Computed values

crystal, space group, case, theory, volume [A^3/atom]
NaLiCu2Se2, "Immm, #71", "biaxial ε∥ = -1%, (001) plane", PBEsol, 24.7